Calculated properties

| compound | symmetry | system | functional | remark | result |
|---|---|---|---|---|---|
| Ti2NbMn3 | P4/mmm | - | rev-vdW-DF2 | - | average DOS within approximately ±0.4 eV of the Fermi level 0.928 states/eV per atom; spin polarisation in the vicinity of the Fermi level -32.82 %; highest spin magnetic moment among all atomic sites 1.450 μB |
| Hf2TaNbO8 | Cmm2 | neutral O vacancy (site 3 of 4), 24-atom cell | r2SCAN | doubtful: the average over energy may be far from the value at the Fermi level itself, and can even change the other way | average DOS within approximately ±0.4 eV of the Fermi level 0.317 states/eV per atom |